DFT results

## Y3GaO6 (space group Cmc21)
r²SCAN results
average linear thermal expansion coefficient at 1000 K: 9.8 ppm/°C
average linear thermal expansion coefficient at 1300 K: 9.9 ppm/°C

## cubic Al₈SbAs₇ (space group F4̄3m, no. 216)
r²SCAN results
average linear thermal expansion coefficient at 1000 K: 5.7 ppm/°C
average linear thermal expansion coefficient at 1300 K: 5.8 ppm/°C

## rhombohedral BS
r²SCAN+rVV10 results
average linear thermal expansion coefficient at 100 K: 2.6 ppm/°C
average linear thermal expansion coefficient at 200 K: 4.6 ppm/°C
average linear thermal expansion coefficient at 300 K: 6.1 ppm/°C
average linear thermal expansion coefficient at 400 K: 6.9 ppm/°C
average linear thermal expansion coefficient at 500 K: 7.4 ppm/°C
average linear thermal expansion coefficient at 700 K: 8.0 ppm/°C

## FeB-type LaSi
r²SCAN results
average linear thermal expansion coefficient at 100 K: 6.2 ppm/°C
average linear thermal expansion coefficient at 200 K: 9.0 ppm/°C
average linear thermal expansion coefficient at 300 K: 9.9 ppm/°C
average linear thermal expansion coefficient at 400 K: 10.2 ppm/°C
average linear thermal expansion coefficient at 500 K: 10.4 ppm/°C
average linear thermal expansion coefficient at 700 K: 10.6 ppm/°C
expt.: linear thermal expansion coefficient 8.3 10⁻⁶/K (293 to 793 K)

## cubic Ga₄As₃P (space group P4̄3m, no. 215)
r²SCAN results
average linear thermal expansion coefficient at 100 K: 2.6 ppm/°C
average linear thermal expansion coefficient at 200 K: 5.4 ppm/°C
average linear thermal expansion coefficient at 300 K: 6.3 ppm/°C
average linear thermal expansion coefficient at 400 K: 6.6 ppm/°C
average linear thermal expansion coefficient at 500 K: 6.8 ppm/°C
average linear thermal expansion coefficient at 700 K: 7.0 ppm/°C

## tetragonal InGaAs₂ (space group I4̄2d, no. 122)
r²SCAN+rVV10 results
average linear thermal expansion coefficient at 100 K: 2.7 ppm/°C
average linear thermal expansion coefficient at 200 K: 5.1 ppm/°C
average linear thermal expansion coefficient at 300 K: 5.8 ppm/°C
average linear thermal expansion coefficient at 400 K: 6.1 ppm/°C
average linear thermal expansion coefficient at 500 K: 6.2 ppm/°C
average linear thermal expansion coefficient at 700 K: 6.4 ppm/°C

## Cu3Au-type VPt₃
r²SCAN results
average linear thermal expansion coefficient at 1000 K: 9.2 ppm/°C
average linear thermal expansion coefficient at 1300 K: 9.2 ppm/°C

## A15 Mo₃Ge (space group Pm3̄n, no. 223)
r²SCAN results
average linear thermal expansion coefficient at 100 K: 3.7 ppm/°C
average linear thermal expansion coefficient at 200 K: 5.8 ppm/°C
average linear thermal expansion coefficient at 300 K: 6.4 ppm/°C
average linear thermal expansion coefficient at 400 K: 6.7 ppm/°C
average linear thermal expansion coefficient at 500 K: 6.8 ppm/°C
average linear thermal expansion coefficient at 700 K: 6.9 ppm/°C